First-principles data

* W₂ReMoS₇Se (space group Pm): MACE-MPA-0 (machine-learned potential) (remark: doubtful: it includes the strain energy of another functional's geometry) energy of mixing from W2Mo2S7Se and W2Re2S7Se in the Pm structure 1.591 meV/atom